rev-vdW-DF2 run on TiH(NH2)(ads) on TiN(100) with N/Ti termination finished: sum of net atomic Bader charges over the adsorbate = -0.08 e, work function change upon adsorption at one adsorbate per 1.07 nm² = -0.04 eV, upper end of the adsorbate's harmonic vibrational spectrum = 3435 cm-1
rev-vdW-DF2 run on CH3OH adsorbed on the Ir(111) surface precovered with 11.6 × 10^14 F atoms/cm², 1.03 nm² surface supercell finished: sum of net atomic Bader charges over the adsorbate = 0.28 e, adsorption-induced work function change = -0.96 eV, upper end of the adsorbate's harmonic vibrational spectrum = 3049 cm-1
r²SCAN+rVV10 run on Hf(NEt2)4 adsorbed on β-Si3N4(0001) with 6.0 F and 6.0 NH per nm², molecularly adsorbed at 0.67 per nm² finished: adsorbate charge state from Bader charge analysis (net charge, electron gain negative) = 0.06 e, VL shift upon adsorption = -0.02 eV
rev-vdW-DF2 run on Mo(110) with adsorbed cyclo-C(CH2CH2)CHCHCHCH finished: sum of net atomic Bader charges over the adsorbate = -1.38 e, work function change upon adsorption at one adsorbate per 1.12 nm² = -0.81 eV, upper end of the adsorbate's harmonic vibrational spectrum = 3051 cm-1